Relaxed structures from a DFT study of SiH3 adsorbed on Ni/Si-terminated NiSi(111) precovered with 1.9 (EtCp) per nm²

They can include metastable forms and reference structures, such as a clean host or a free molecule. Learned potentials proposed many of the starting structures, and made any amorphous part.

A slab (C21H30Ni56Si65), relaxed in rev-vdW-DF2 with the first 68 atoms held:
172
Lattice="12.7812 0 0 -2.3901 12.0786 0 0 0 27.5" pbc="T T F"
Si 12.391 1.375 6
Si 5.402 4.395 6
Si 11.195 7.415 6
Si 4.207 10.434 6
Ni 7.761 0.351 6.214
Ni 0.773 3.371 6.214
Ni 6.566 6.391 6.214
Ni -0.422 9.41 6.214
Si 2.795 2.331 6.349
Si 8.588 5.351 6.349
Si 1.6 8.37 6.349
Si 7.393 11.39 6.349
Si 8.068 2.721 6.425
Si 1.08 5.741 6.425
Si 6.873 8.76 6.425
Si -0.115 11.78 6.425
Ni 10.09 1.681 6.56
Ni 3.102 4.701 6.56
Ni 8.895 7.721 6.56
Ni 1.907 10.74 6.56
Si 5.46 0.657 6.774
Si 11.253 3.677 6.774
Si 4.265 6.697 6.774
Si 10.058 9.716 6.774
Ni 4.741 2.824 7.511
Ni 10.534 5.844 7.511
Ni 3.546 8.863 7.511
Ni 9.339 11.883 7.511
Ni 1.213 1.257 7.78
Ni 7.007 4.277 7.78
Ni 0.018 7.296 7.78
Ni 5.811 10.316 7.78
Si 7.483 0.404 8.517
Si 0.494 3.424 8.517
Si 6.288 6.443 8.517
Si -0.701 9.463 8.517
Ni 8.646 2.4 8.731
Ni 1.658 5.42 8.731
Ni 7.451 8.439 8.731
Ni 0.463 11.459 8.731
Si 10.668 1.36 8.866
Si 3.16 1.75 8.942
Si 3.68 4.379 8.866
Si 8.953 4.77 8.942
Si 9.473 7.399 8.866
Si 1.965 7.789 8.942
Si 2.485 10.419 8.866
Si 7.758 10.809 8.942
Ni 5.182 0.71 9.077
Ni 10.975 3.73 9.077
Ni 3.987 6.749 9.077
Ni 9.78 9.769 9.077
Si 6.345 2.706 9.291
Si -0.643 5.725 9.291
Si 5.15 8.745 9.291
Si -1.838 11.765 9.291
Ni -0.167 1.853 10.028
Ni 5.627 4.873 10.028
Ni -1.362 7.892 10.028
Ni 4.432 10.912 10.028
Ni 9.087 0.286 10.296
Ni 2.099 3.305 10.296
Ni 7.892 6.325 10.296
Ni 0.903 9.345 10.296
Si 8.368 2.453 11.033
Si 1.38 5.472 11.033
Si 7.173 8.492 11.033
Si 0.185 11.512 11.033
Ni 8.345 10.505 11.248
Ni 3.725 1.44 11.251
Ni 9.541 4.466 11.264
Ni 2.543 7.495 11.268
Si 5.731 0.37 11.412
Si 11.565 3.393 11.406
Si 4.052 3.789 11.438
Si 4.547 6.415 11.412
Si 9.835 6.831 11.431
Si 10.341 9.433 11.415
Si 2.855 9.832 11.449
Si 11.044 0.766 11.471
Ni 6.081 2.718 11.567
Ni -0.925 5.745 11.574
Ni 4.885 8.769 11.577
Ni -2.104 11.786 11.582
Si 7.257 4.736 11.724
Si 6.08 10.772 11.724
Si 1.437 1.742 11.841
Si 0.269 7.741 11.775
Ni 7.638 0.882 12.591
Ni 0.718 3.91 12.604
Ni 6.434 6.934 12.605
Ni -0.532 9.925 12.603
Ni 9.932 2.335 12.812
Ni 2.972 5.364 12.81
Ni 8.728 8.38 12.814
Ni 1.744 11.377 12.811
Si 3.442 1.368 13.617
Ni 4.644 3.38 13.639
Si 9.142 4.383 13.641
Ni 10.281 6.424 13.634
Si 8.011 10.451 13.648
Ni 11.587 0.42 13.696
Si 2.215 7.402 13.671
Ni 3.387 9.426 13.66
Si 11.849 2.82 13.943
Ni 6.86 4.705 13.869
Ni -0.115 7.595 13.944
Ni 5.672 10.745 13.857
Si 6.795 2.501 14.011
Si -0.546 5.354 13.969
Si 5.543 8.546 14.026
Si 10.652 8.707 13.997
Si -1.404 11.584 14.002
Si 3.636 11.732 14.05
Ni 1.1 1.759 14.11
Si 4.841 5.697 14.06
Si 9.319 0.627 14.217
Si 2.46 3.704 14.228
Si 8.077 6.706 14.242
Si 1.143 9.672 14.225
C 7.136 1.665 15.73
C -1.065 10.704 15.714
C 6.2 0.431 15.844
H 0.98 1.573 15.776
C 5.889 7.714 15.752
C 10.81 9.446 15.79
C 4.985 6.456 15.858
C 0.374 10.159 15.944
C 8.568 1.096 15.951
C 7.332 7.172 15.978
H 9.825 9.647 16.241
H 5.214 0.673 16.273
Si 1.693 2.927 16.256
H 3.989 6.666 16.278
H 9.232 1.812 16.461
H 6.905 2.399 16.524
H 7.982 7.904 16.486
C -1.127 8.438 16.52
H 5.639 8.442 16.546
H 7.557 10.526 16.487
H 1.027 10.868 16.481
H -1.323 11.418 16.519
H 9.015 4.925 16.637
C 5.823 5.491 16.644
H 2.169 8.167 16.634
C 4.634 11.528 16.625
C 7.116 5.884 16.738
C 0.162 8.846 16.652
C 5.939 11.887 16.703
H 0.728 6.099 16.904
H 11.264 7.48 16.868
H 0.606 3.603 17.026
H 5.432 4.548 17.035
H 4.225 10.595 17.023
H 2.739 2.38 17.178
H 11.025 0.518 17.318
C 1.3 8.148 17.323
C 7.056 11.088 17.305
C 8.242 5.156 17.4
H 7.88 4.189 17.786
C 1.015 6.718 17.767
H 6.635 10.329 17.984
C 8.12 11.924 18.023
H 1.904 6.265 18.231
H 9.295 6.918 18.168
H 1.617 8.767 18.186
C 8.899 5.958 18.532
H 0.195 6.678 18.5
H 8.883 11.272 18.475
H 10.069 0.46 18.822
H 9.737 5.397 18.971
H 8.175 6.176 19.331

A slab (C21H30Ni56Si65), relaxed in rev-vdW-DF2 with the first 68 atoms held:
172
Lattice="12.7812 0 0 -2.3901 12.0786 0 0 0 27.5" pbc="T T F"
Si 12.391 1.375 6
Si 5.402 4.395 6
Si 11.195 7.415 6
Si 4.207 10.434 6
Ni 7.761 0.351 6.214
Ni 0.773 3.371 6.214
Ni 6.566 6.391 6.214
Ni -0.422 9.41 6.214
Si 2.795 2.331 6.349
Si 8.588 5.351 6.349
Si 1.6 8.37 6.349
Si 7.393 11.39 6.349
Si 8.068 2.721 6.425
Si 1.08 5.741 6.425
Si 6.873 8.76 6.425
Si -0.115 11.78 6.425
Ni 10.09 1.681 6.56
Ni 3.102 4.701 6.56
Ni 8.895 7.721 6.56
Ni 1.907 10.74 6.56
Si 5.46 0.657 6.774
Si 11.253 3.677 6.774
Si 4.265 6.697 6.774
Si 10.058 9.716 6.774
Ni 4.741 2.824 7.511
Ni 10.534 5.844 7.511
Ni 3.546 8.863 7.511
Ni 9.339 11.883 7.511
Ni 1.213 1.257 7.78
Ni 7.007 4.277 7.78
Ni 0.018 7.296 7.78
Ni 5.811 10.316 7.78
Si 7.483 0.404 8.517
Si 0.494 3.424 8.517
Si 6.288 6.443 8.517
Si -0.701 9.463 8.517
Ni 8.646 2.4 8.731
Ni 1.658 5.42 8.731
Ni 7.451 8.439 8.731
Ni 0.463 11.459 8.731
Si 10.668 1.36 8.866
Si 3.16 1.75 8.942
Si 3.68 4.379 8.866
Si 8.953 4.77 8.942
Si 9.473 7.399 8.866
Si 1.965 7.789 8.942
Si 2.485 10.419 8.866
Si 7.758 10.809 8.942
Ni 5.182 0.71 9.077
Ni 10.975 3.73 9.077
Ni 3.987 6.749 9.077
Ni 9.78 9.769 9.077
Si 6.345 2.706 9.291
Si -0.643 5.725 9.291
Si 5.15 8.745 9.291
Si -1.838 11.765 9.291
Ni -0.167 1.853 10.028
Ni 5.627 4.873 10.028
Ni -1.362 7.892 10.028
Ni 4.432 10.912 10.028
Ni 9.087 0.286 10.296
Ni 2.099 3.305 10.296
Ni 7.892 6.325 10.296
Ni 0.903 9.345 10.296
Si 8.368 2.453 11.033
Si 1.38 5.472 11.033
Si 7.173 8.492 11.033
Si 0.185 11.512 11.033
Ni 8.34 10.503 11.244
Ni 3.735 1.441 11.262
Ni 9.537 4.465 11.268
Ni 2.545 7.491 11.267
Si 5.724 0.357 11.425
Si 11.556 3.38 11.427
Si 4.053 3.782 11.444
Si 4.531 6.398 11.426
Si 9.835 6.831 11.432
Si 10.341 9.44 11.417
Si 11.043 0.764 11.498
Si 2.855 9.825 11.45
Ni 6.082 2.711 11.564
Ni -0.925 5.745 11.574
Ni 4.883 8.76 11.573
Ni -2.098 11.797 11.604
Si 1.447 1.734 11.744
Si 7.251 4.733 11.731
Si 6.075 10.77 11.728
Si 0.274 7.736 11.763
Ni 7.633 0.877 12.592
Ni 0.702 3.908 12.579
Ni 6.429 6.923 12.6
Ni -0.531 9.911 12.6
Ni 9.936 2.346 12.82
Ni 2.957 5.311 12.826
Ni 8.73 8.385 12.81
Ni 1.731 11.351 12.824
Si 3.38 1.329 13.649
Ni 4.612 3.349 13.636
Si 9.141 4.383 13.646
Ni 10.277 6.423 13.635
Si 8.006 10.453 13.643
Ni 11.586 0.42 13.725
Si 2.21 7.362 13.676
Ni 3.38 9.399 13.657
Ni 1.049 1.708 13.894
Ni 6.854 4.694 13.879
Ni -0.13 7.564 13.917
Ni 5.669 10.737 13.863
Si 6.761 2.486 14.016
Si 11.865 2.81 14.024
Si -0.558 5.326 13.967
Si 5.54 8.534 14.021
Si 10.656 8.705 14.009
Si -1.357 11.584 14.021
Si 3.626 11.711 14.046
Si 4.82 5.667 14.056
Si 9.319 0.636 14.216
Si 8.076 6.707 14.23
Si 1.132 9.618 14.238
Si 2.38 3.585 14.254
C 7.122 1.643 15.731
C 5.89 7.694 15.743
C -1.05 10.705 15.721
C 6.193 0.404 15.839
C 4.998 6.428 15.848
C 10.79 9.472 15.799
C 8.558 1.084 15.949
C 7.339 7.17 15.966
C 0.371 10.116 15.96
H 9.795 9.713 16.206
H 5.209 0.635 16.278
H 4.009 6.627 16.291
H 9.216 1.798 16.471
H 6.885 2.373 16.527
H 7.984 7.905 16.475
H 5.632 8.418 16.538
H 7.594 10.545 16.465
H 1.042 10.821 16.481
H -1.29 11.426 16.526
Si 2.072 3.551 16.587
H 9.078 4.983 16.629
C 5.855 5.461 16.613
C -1.198 8.479 16.597
C 4.637 11.494 16.601
C 7.143 5.872 16.71
H 1.994 7.878 16.714
C 0.102 8.843 16.721
C 5.94 11.861 16.682
H 0.64 3.673 17.011
H 5.474 4.514 17.003
H 11.155 7.553 16.983
H 4.234 10.555 16.992
H 2.593 2.24 17.096
H 2.85 4.628 17.285
C 7.059 11.069 17.286
H 10.994 0.532 17.394
C 8.278 5.162 17.376
C 1.192 8.122 17.443
H 0.315 6.131 17.473
H 7.942 4.171 17.725
H 6.637 10.278 17.929
C 8.083 11.904 18.06
C 0.745 6.862 18.175
H 9.231 6.943 18.226
H 1.666 8.83 18.15
C 8.874 5.954 18.55
H 8.846 11.255 18.515
H 1.591 6.379 18.683
H 9.994 0.404 18.865
H -0.02 7.096 18.931
H 9.728 5.417 18.987
H 8.123 6.11 19.338

A slab (C21H30Ni56Si65), relaxed in rev-vdW-DF2 with the first 68 atoms held:
172
Lattice="12.7812 0 0 -2.3901 12.0786 0 0 0 27.5" pbc="T T F"
Si 12.391 1.375 6
Si 5.402 4.395 6
Si 11.195 7.415 6
Si 4.207 10.434 6
Ni 7.761 0.351 6.214
Ni 0.773 3.371 6.214
Ni 6.566 6.391 6.214
Ni -0.422 9.41 6.214
Si 2.795 2.331 6.349
Si 8.588 5.351 6.349
Si 1.6 8.37 6.349
Si 7.393 11.39 6.349
Si 8.068 2.721 6.425
Si 1.08 5.741 6.425
Si 6.873 8.76 6.425
Si -0.115 11.78 6.425
Ni 10.09 1.681 6.56
Ni 3.102 4.701 6.56
Ni 8.895 7.721 6.56
Ni 1.907 10.74 6.56
Si 5.46 0.657 6.774
Si 11.253 3.677 6.774
Si 4.265 6.697 6.774
Si 10.058 9.716 6.774
Ni 4.741 2.824 7.511
Ni 10.534 5.844 7.511
Ni 3.546 8.863 7.511
Ni 9.339 11.883 7.511
Ni 1.213 1.257 7.78
Ni 7.007 4.277 7.78
Ni 0.018 7.296 7.78
Ni 5.811 10.316 7.78
Si 7.483 0.404 8.517
Si 0.494 3.424 8.517
Si 6.288 6.443 8.517
Si -0.701 9.463 8.517
Ni 8.646 2.4 8.731
Ni 1.658 5.42 8.731
Ni 7.451 8.439 8.731
Ni 0.463 11.459 8.731
Si 10.668 1.36 8.866
Si 3.16 1.75 8.942
Si 3.68 4.379 8.866
Si 8.953 4.77 8.942
Si 9.473 7.399 8.866
Si 1.965 7.789 8.942
Si 2.485 10.419 8.866
Si 7.758 10.809 8.942
Ni 5.182 0.71 9.077
Ni 10.975 3.73 9.077
Ni 3.987 6.749 9.077
Ni 9.78 9.769 9.077
Si 6.345 2.706 9.291
Si -0.643 5.725 9.291
Si 5.15 8.745 9.291
Si -1.838 11.765 9.291
Ni -0.167 1.853 10.028
Ni 5.627 4.873 10.028
Ni -1.362 7.892 10.028
Ni 4.432 10.912 10.028
Ni 9.087 0.286 10.296
Ni 2.099 3.305 10.296
Ni 7.892 6.325 10.296
Ni 0.903 9.345 10.296
Si 8.368 2.453 11.033
Si 1.38 5.472 11.033
Si 7.173 8.492 11.033
Si 0.185 11.512 11.033
Ni 8.34 10.503 11.244
Ni 3.735 1.442 11.264
Ni 9.537 4.465 11.268
Ni 2.546 7.491 11.267
Si 5.723 0.357 11.425
Si 11.555 3.38 11.427
Si 4.053 3.782 11.444
Si 4.532 6.399 11.425
Si 9.835 6.831 11.432
Si 10.341 9.44 11.417
Si 11.043 0.764 11.498
Si 2.855 9.825 11.451
Ni 6.081 2.711 11.564
Ni -0.925 5.745 11.575
Ni 4.883 8.76 11.574
Ni -2.098 11.796 11.604
Si 1.446 1.735 11.744
Si 7.251 4.733 11.731
Si 6.075 10.77 11.729
Si 0.274 7.736 11.761
Ni 7.633 0.876 12.592
Ni 0.702 3.908 12.579
Ni 6.429 6.924 12.6
Ni -0.531 9.911 12.599
Ni 9.935 2.346 12.82
Ni 2.956 5.311 12.825
Ni 8.73 8.385 12.81
Ni 1.73 11.35 12.826
Ni 4.611 3.349 13.635
Si 9.141 4.382 13.645
Ni 10.277 6.423 13.635
Si 8.005 10.454 13.644
Ni 11.586 0.421 13.726
Si 3.378 1.329 13.65
Si 2.209 7.361 13.676
Ni 3.379 9.398 13.658
Ni 1.048 1.709 13.895
Ni 6.853 4.694 13.879
Ni -0.131 7.563 13.914
Ni 5.669 10.737 13.863
Si 6.759 2.486 14.015
Si 11.864 2.81 14.025
Si -0.559 5.324 13.967
Si 5.542 8.535 14.022
Si 10.656 8.705 14.01
Si -1.355 11.585 14.02
Si 3.625 11.71 14.046
Si 4.819 5.668 14.054
Si 9.318 0.636 14.217
Si 8.076 6.706 14.229
Si 1.13 9.614 14.24
Si 2.379 3.587 14.255
C 7.119 1.644 15.73
C 5.892 7.693 15.744
C -1.052 10.706 15.72
C 6.191 0.404 15.838
C 4.997 6.429 15.847
C 10.786 9.476 15.799
C 8.555 1.085 15.949
C 7.34 7.165 15.966
C 0.368 10.114 15.962
H 9.79 9.722 16.201
H 5.207 0.635 16.276
H 4.009 6.629 16.29
H 9.213 1.8 16.47
H 6.882 2.373 16.526
H 7.985 7.897 16.48
H 5.634 8.416 16.54
H 7.599 10.556 16.474
H 1.04 10.818 16.481
H -1.29 11.428 16.524
Si 2.061 3.586 16.586
H 9.076 4.976 16.62
C 5.852 5.457 16.607
C -1.208 8.486 16.606
C 4.635 11.496 16.602
C 7.141 5.864 16.705
H 1.969 7.848 16.729
C 0.093 8.845 16.73
C 5.937 11.864 16.684
H 0.625 3.701 16.999
H 5.469 4.51 16.994
H 11.141 7.564 16.997
H 4.232 10.557 16.994
H 2.591 2.289 17.12
H 2.823 4.683 17.271
C 7.057 11.075 17.293
H 10.984 0.544 17.415
C 8.274 5.148 17.367
H 0.271 6.148 17.546
C 1.178 8.124 17.459
H 7.937 4.154 17.706
H 6.634 10.281 17.931
H 1.669 8.841 18.144
C 8.071 11.914 18.076
C 0.716 6.89 18.226
H 9.224 6.92 18.239
H 8.833 11.268 18.536
C 8.867 5.927 18.55
H 1.558 6.407 18.741
H 9.973 0.411 18.878
H 9.721 5.386 18.983
H -0.04 7.155 18.98
H 8.115 6.073 19.34

A slab (C21H30Ni56Si65), relaxed in rev-vdW-DF2 with the first 68 atoms held:
172
Lattice="12.7812 0 0 -2.3901 12.0786 0 0 0 27.5" pbc="T T F"
Si 12.391 1.375 6
Si 5.402 4.395 6
Si 11.195 7.415 6
Si 4.207 10.434 6
Ni 7.761 0.351 6.214
Ni 0.773 3.371 6.214
Ni 6.566 6.391 6.214
Ni -0.422 9.41 6.214
Si 2.795 2.331 6.349
Si 8.588 5.351 6.349
Si 1.6 8.37 6.349
Si 7.393 11.39 6.349
Si 8.068 2.721 6.425
Si 1.08 5.741 6.425
Si 6.873 8.76 6.425
Si -0.115 11.78 6.425
Ni 10.09 1.681 6.56
Ni 3.102 4.701 6.56
Ni 8.895 7.721 6.56
Ni 1.907 10.74 6.56
Si 5.46 0.657 6.774
Si 11.253 3.677 6.774
Si 4.265 6.697 6.774
Si 10.058 9.716 6.774
Ni 4.741 2.824 7.511
Ni 10.534 5.844 7.511
Ni 3.546 8.863 7.511
Ni 9.339 11.883 7.511
Ni 1.213 1.257 7.78
Ni 7.007 4.277 7.78
Ni 0.018 7.296 7.78
Ni 5.811 10.316 7.78
Si 7.483 0.404 8.517
Si 0.494 3.424 8.517
Si 6.288 6.443 8.517
Si -0.701 9.463 8.517
Ni 8.646 2.4 8.731
Ni 1.658 5.42 8.731
Ni 7.451 8.439 8.731
Ni 0.463 11.459 8.731
Si 10.668 1.36 8.866
Si 3.16 1.75 8.942
Si 3.68 4.379 8.866
Si 8.953 4.77 8.942
Si 9.473 7.399 8.866
Si 1.965 7.789 8.942
Si 2.485 10.419 8.866
Si 7.758 10.809 8.942
Ni 5.182 0.71 9.077
Ni 10.975 3.73 9.077
Ni 3.987 6.749 9.077
Ni 9.78 9.769 9.077
Si 6.345 2.706 9.291
Si -0.643 5.725 9.291
Si 5.15 8.745 9.291
Si -1.838 11.765 9.291
Ni -0.167 1.853 10.028
Ni 5.627 4.873 10.028
Ni -1.362 7.892 10.028
Ni 4.432 10.912 10.028
Ni 9.087 0.286 10.296
Ni 2.099 3.305 10.296
Ni 7.892 6.325 10.296
Ni 0.903 9.345 10.296
Si 8.368 2.453 11.033
Si 1.38 5.472 11.033
Si 7.173 8.492 11.033
Si 0.185 11.512 11.033
Ni 8.34 10.504 11.245
Ni 3.734 1.445 11.27
Ni 9.538 4.466 11.271
Ni 2.544 7.491 11.265
Si 5.726 0.361 11.422
Si 11.555 3.378 11.426
Si 4.052 3.783 11.445
Si 4.531 6.399 11.424
Si 9.835 6.833 11.425
Si 10.342 9.444 11.413
Si 2.856 9.826 11.448
Si 11.045 0.762 11.501
Ni 6.081 2.713 11.568
Ni -0.928 5.743 11.567
Ni 4.884 8.759 11.572
Ni -2.096 11.797 11.606
Si 7.252 4.732 11.73
Si 6.074 10.77 11.73
Si 1.446 1.734 11.75
Si 0.271 7.735 11.772
Ni 7.633 0.878 12.594
Ni 0.705 3.904 12.574
Ni 6.429 6.922 12.598
Ni -0.532 9.914 12.606
Ni 9.939 2.344 12.821
Ni 2.956 5.311 12.821
Ni 8.725 8.38 12.806
Ni 1.734 11.361 12.82
Ni 4.604 3.351 13.642
Si 9.137 4.377 13.648
Ni 10.276 6.417 13.622
Si 8.01 10.453 13.644
Ni 11.591 0.417 13.733
Si 3.376 1.334 13.663
Si 2.213 7.364 13.666
Ni 3.389 9.4 13.652
Ni 1.052 1.705 13.907
Ni 6.85 4.691 13.876
Si -0.553 5.327 13.949
Ni -0.128 7.571 13.935
Ni 5.674 10.741 13.868
Si 6.753 2.484 14.02
Si 11.869 2.81 14.023
Si 5.553 8.537 14.018
Si 10.649 8.706 13.989
Si -1.357 11.576 14.049
Si 3.628 11.712 14.042
Si 4.818 5.671 14.054
Si 9.322 0.64 14.219
Si 8.077 6.699 14.227
Si 1.148 9.63 14.224
Si 2.371 3.598 14.266
C 7.12 1.64 15.734
C 5.899 7.697 15.74
C -1.038 10.664 15.74
C 6.196 0.395 15.837
C 4.998 6.438 15.845
C 10.804 9.427 15.792
C 8.559 1.087 15.952
C 7.343 7.163 15.964
C 0.39 10.078 15.956
H 9.82 9.644 16.237
H 5.213 0.619 16.282
H 4.011 6.644 16.286
H 9.213 1.803 16.475
H 6.879 2.366 16.532
H 7.992 7.893 16.475
C -1.16 8.39 16.508
H 5.644 8.422 16.535
H 7.664 10.623 16.476
H 1.052 10.764 16.508
Si 1.968 3.772 16.582
H 9.06 4.951 16.622
C 5.846 5.466 16.612
H 2.043 7.796 16.555
C 0.142 8.751 16.634
H -1.276 11.369 16.558
C 4.647 11.484 16.59
C 7.137 5.866 16.708
C 5.947 11.86 16.678
H 11.213 7.436 16.849
H 0.521 3.989 16.908
H 5.458 4.522 17.002
H 4.252 10.538 16.973
H 2.404 2.5 17.246
H 2.741 4.887 17.225
C 1.233 7.968 17.291
C 7.067 11.079 17.294
C 8.266 5.144 17.372
H 10.924 0.598 17.566
H 0.852 6.974 17.576
H 7.918 4.159 17.726
H 6.647 10.24 17.874
H 9.255 6.91 18.212
H 2.258 9.655 18.241
C 8.013 11.913 18.164
C 8.877 5.93 18.541
C 1.833 8.677 18.513
H 8.78 11.272 18.623
H 9.857 0.345 18.972
H 9.72 5.378 18.982
H 2.639 8.071 18.953
H 8.13 6.106 19.329
H 1.069 8.847 19.287
